Computed values

With r2SCAN+U, we obtain for chromium orthoniobate (CrNbO<sub>4</sub>) (I4<sub>1</sub>md, #109) a largest atom-resolved magnetic moment of 2.41 Bohr magnetons, a net magnetization of 0.00 T and an E(lowest non-FM order) − E(FM) of -1 meV per magnetic atom.
Calculations on LaCe<sub>2</sub>H<sub>6</sub> (lanthanum cerium hydride) (Immm, #71) with r²SCAN yield a largest atom-resolved magnetic moment of 0.92 Bohr magnetons, a net magnetization of 0.00 T, an absolute DOS spin polarization at E<sub>F</sub> of 0.00 % and an E(lowest non-FM order) − E(FM) of -16 meV per magnetic atom.
Calculations on cobalt monotelluride (CoTe) (P4/nmm, #129) with r2SCAN+rVV10 yield a largest atom-resolved magnetic moment of 1.57 Bohr magnetons, a net magnetization of 0.00 T, an absolute DOS spin polarization at E<sub>F</sub> of 0.00 % and an E(lowest non-FM order) − E(FM) of -23.1 meV per magnetic atom.
Calculations on ZnSc<sub>2</sub>CrO<sub>6</sub> (zinc scandium chromium oxide) (P2<sub>1</sub>/c, #14) with r2SCAN+U yield a largest atom-resolved magnetic moment of 1.66 Bohr magnetons, a net magnetization of 0.00 T and an E(lowest non-FM order) − E(FM) of -24 meV per magnetic atom.
Calculations on Fe9S8 (Fm-3m) with r²SCAN yield a largest atom-resolved magnetic moment of 3.42 Bohr magnetons, a net magnetization of 0.00 T and an absolute DOS spin polarization at E<sub>F</sub> of 0.00 %.
Calculations on Gd<sub>2</sub>RuO<sub>5</sub> (gadolinium ruthenium oxide) (P2<sub>1</sub>/c, #14) with r2SCAN+rVV10 (remark: the magnetic order is undecided) yield a largest atom-resolved magnetic moment of 6.83 Bohr magnetons, a net magnetization of 0.24 T, an absolute DOS spin polarization at E<sub>F</sub> of 100 % and an E(lowest non-FM order) − E(FM) of -4 meV per magnetic atom.
With r2SCAN+U+rVV10, we obtain for (H3O)Mn(HSO4)(O2)(SO4)·4H2O (P-1) a largest atom-resolved magnetic moment of 2.46 Bohr magnetons, a net magnetization of 0.00 T and an E(lowest non-FM order) − E(FM) of -68.6 meV per magnetic atom.
Calculations on Y<sub>6</sub>CrGe (yttrium chromium germanide) (C2/m, #12) with r²SCAN yield a largest atom-resolved magnetic moment of 3.56 Bohr magnetons, a net magnetization of 0.00 T, an absolute DOS spin polarization at E<sub>F</sub> of 0.00 % and an E(lowest non-FM order) − E(FM) of -178 meV per magnetic atom.
Calculations on BaTi<sub>2</sub>O<sub>4</sub> (barium titanium oxide) (P-1, #2) with r2SCAN+U yield a largest atom-resolved magnetic moment of 0.65 Bohr magnetons, a net magnetization of 0.00 T and an E(lowest non-FM order) − E(FM) of -18 meV per magnetic atom.
With r2SCAN+rVV10, we obtain for BaMn<sub>4</sub>As<sub>2</sub>Te<sub>2</sub> (I4/mmm, #139) a largest atom-resolved magnetic moment of 3.98 Bohr magnetons, a net magnetization of 0.00 T and an E(lowest non-FM order) − E(FM) of -428.5 meV per magnetic atom.
With r2SCAN+U, we obtain for Gd<sub>2</sub>Mn<sub>2</sub>O<sub>7</sub> (gadolinium manganese oxide) (Imma, #74) a largest atom-resolved magnetic moment of 6.87 Bohr magnetons, a net magnetization of 1.87 T and an E(lowest non-FM order) − E(FM) of 2 meV per magnetic atom.
With r2SCAN+U+rVV10, we obtain for V<sub>2</sub>MoO<sub>7</sub> (vanadium molybdenum oxide) (P-1, #2) a largest atom-resolved magnetic moment of 1.39 Bohr magnetons, a net magnetization of 0.00 T and an E(lowest non-FM order) − E(FM) of -4 meV per magnetic atom.